Calculated properties

compound; space group; case; theory; remark; result
zinc-blende CdTe; F-43m; interstitial Al; DD-RSH-CAM; the guest may have taken a host atom's site; "distance between Al and its nearest neighbor Te in the +2 charge state 2.64 angstrom; distance between Al and its nearest neighbor Cd in the +1 charge state 2.63 angstrom"
BiSbTe3; P2/m; Al on Bi's site, an ordered alloy; DD-RSH-CAM; -; "distance between Al and its nearest neighbor Te in the 0 charge state 2.79 angstrom; distance of the Al atom from the lattice site, charge 0 0.21 angstrom"